r2SCAN predicts that Ni₂SbTe₂ (P6₃/mmc) has a bulk modulus B of 39 GPa. r2SCAN gives Cu₃Gd₄Mg₂ (Cmmm) a crystallographic density Dx of 6.69 g cm⁻³, an energy relative to competing phases of 30 meV/atom, an energy of cohesion of 3.60 eV per atom and an electronic DOS g(EF) of 0.75 per eV per atom. PBE gives KMnO₄ (I4₁/a) (no spin) a crystallographic density Dx of 2.54 g cm⁻³ and an energy of cohesion of 4.43 eV per atom. Experiment gives KMnO4 (Pnma) a cohesive energy of 2203.8 kJ/mol (298 K). Experiment gives KMnO4 (phase not stated) a density of 2.703 g/cm³ (orthorhombic). r2SCAN predicts that ThSbN (P4/nmm) (no spin) has a crystallographic density Dx of 8.61 g cm⁻³, an energy of cohesion of 5.90 eV per atom and an electronic DOS g(EF) of 0.184 per eV per atom. PBE predicts that K₂O₃Te (P3̄) has a formation energy of -1.50 eV per atom. PBEsol predicts that BiCrSiO5 (C2/c) has a magnetic moment per atom of 0.00 μB per atom. r2SCAN predicts that Cs₄O₁₂RaU₃ (Fmm2) has a magnetic moment per atom of 0.00 μB per atom. r2SCAN predicts that FeGa₂Mn₅ (P4̄m2) has a theoretical electronic band gap of 0.00 eV.